Task: estimate the DFT-HSE06 result for an As vacancy near the Al2O3/cation-terminated In0.5Ga0.5As(001) interface (7.9 Å from interface 1 toward the In0.5Ga0.5As bulk, top cation-terminated (001) In0.5Ga0.5As/Al2O3 boundary, bonds to 2 Ga + 2 In) (remark: one site in one model; one charge is only metastable; this method missed its lab check).
Answer: E_t − E_v (+1/0), In0.5Ga0.5As 0.76 eV, (+1/0) charge transition level below the CBM of In0.5Ga0.5As -0.24 eV, (+1/0) charge transition level above the a-Al2O3 VBM 3.17 eV and depth of the (+1/0) defect level below the conduction band edge of amorphous Al2O3 2.27 eV